DFT results

Calculations on the complex formed by a Cl dopant on an O site and a Ca dopant on a Ga site (Cl_O–Ca_Ga) in β-Ga₂O₃ (C2/m, no. 12) (charge +1, spin 1/2, on the O site with 3 Ga at a mean 1.91 Å and the Ga site with 6 O at a mean 2.00 Å, about C1 symmetry, nucleus: Ga with 4 O at 1.81 to 1.91 Å, 1.91 Å from the atom with the most spin) with r2SCAN on HSE06 geometries yield a nuclear quadrupole coupling constant (NQCC) of gallium-69 of 27.5 MHz and a net unpaired spin inside the atomic Voronoi polyhedron of -0.006 electrons.

With DD-PBE0 on HSE06 geometries, we obtain for Re on Ga's site in wurtzite GaN (P63mc) (charge +2, spin 1, about C3v symmetry, nucleus: Ga with 4 N at 1.92 to 2.02 Å, 3.25 Å from the atom with the most spin, mean of 6 alike) a nuclear quadrupole coupling constant (NQCC) of gallium-69 of 28.3 MHz and a net unpaired spin inside the atomic Voronoi polyhedron of 0.015 electrons.